First-principles data

## adsorbed MoO$_{2}$(CH$_{3}$)Br on Mo(321)
rev-vdW-DF2 results
remark: some starts fell apart, so it may be short-lived
Bader charge on the adsorbate (net): -2.14 e
ΔΦ upon adsorption (1 adsorbate per 1.11 nm²): 0.00 eV
ω$_{max}$ of the adsorbate (harmonic): 2985 cm-1

## EtNH2 adsorbed on bare RuAl(110), non-dissociative adsorption, θ = 1.00 nm⁻²
r²SCAN+rVV10 results
Bader charge on the adsorbate (net, positive for electron loss): 0.11 e
work function change upon adsorption: -1.12 eV

## adsorbed CF$_{3}$C(O)CC(CF)O on Cu(111)
rev-vdW-DF2 results
Bader charge on the adsorbate (net): -1.38 e
ΔΦ upon adsorption (1 adsorbate per 1.41 nm²): 0.89 eV
ω$_{max}$ of the adsorbate (harmonic): 1602 cm-1

## adsorbed CH$_{3}$N(CH$_{2}$)CH$_{2}$CN(CH$_{3}$)CH$_{3}$ on Co(0001)
rev-vdW-DF2 results
Bader charge on the adsorbate (net): -0.66 e
ΔΦ upon adsorption (1 adsorbate per 0.85 nm²): -1.86 eV
ω$_{max}$ of the adsorbate (harmonic): 3008 cm-1

## SiMeCl3 adsorbed on bare NiSi(010), in the setting Pnma, whose b is the shortest axis, non-dissociative adsorption, θ = 0.89 nm⁻²
r²SCAN+rVV10 results
remark: the thin slab distorts; the surface is metastable, as it has a lower form; at best metastable, as a reacted form is lower in r2SCAN+rVV10
Bader charge on the adsorbate (net, positive for electron loss): -0.98 e
work function change upon adsorption: -0.33 eV

## Si(100)-(2×1) with one Cl on each dimer atom and adsorbed Mo(CO)6, associative (non-dissociative) adsorption at 0.85 nm⁻²
r²SCAN+rVV10 results
Bader charge on the adsorbate (net, positive for electron loss): -0.01 e
ΔE$_{vac}$ on adsorption: 0.01 eV

## C6H5NH2 on clean Rh(111), non-dissociative adsorption, θ = 1.01 nm⁻²
r²SCAN+rVV10 results
Bader charge on the adsorbate (net, positive for electron loss): -0.12 e
work function change upon adsorption: -1.53 eV

## BuPO3H2 adsorbed on α-cristobalite SiO2(101) with 4.9 single silanols per nm², coverage 0.61 per nm², intact
r²SCAN+rVV10 results
Bader charge on the adsorbate (net, positive for electron loss): 0.02 e
ΔE$_{vac}$ on adsorption: -0.31 eV

## SiCl2 adsorbed on bare Ru(0001), coverage 0.99 per nm², intact
r²SCAN+rVV10 results
remark: at best metastable, as a reacted form is lower in r2SCAN+rVV10
Bader charge on the adsorbate (net, positive for electron loss): 0.14 e
work function change upon adsorption: 0.14 eV

## HF adsorbed on Pt(111)-(2×2)-O with 0.25 ML O in fcc hollows, non-dissociative adsorption, θ = 0.94 nm⁻²
r²SCAN+rVV10 results
Bader charge on the adsorbate (net, positive for electron loss): -0.01 e
work function change upon adsorption: 0.13 eV

## Ir(CH3NC(CH3)NCH2)(CO)2 adsorbed on Ir(111)
rev-vdW-DF2 results
Bader charge on the adsorbate (net): -0.45 e
ΔΦ upon adsorption (1 adsorbate per 1.61 nm²): -0.70 eV
ω$_{max}$ of the adsorbate (harmonic): 3071 cm-1

## CCN adsorbate on the Al/Ni-terminated NiAl(110) facet
rev-vdW-DF2 results
Bader charge on the adsorbate (net): -1.55 e
ΔΦ upon adsorption (1 adsorbate per 0.94 nm²): 1.13 eV
ω$_{max}$ of the adsorbate (harmonic): 2114 cm-1